{"formula": "tetragonal ZrO2:La,Ta (P42/nmc, 6.25% La and 6.25% Ta relative to all cations)", "case": "epitaxially strained to the (001) plane of the polar phase at -2% biaxial strain, in its own lowest-energy orientation, single Zr28La2Ta2O64 SQS", "xc": "r2SCAN", "remark": "not checked against measurements", "longest edge of the pseudocubic cell [Å]": 5.272}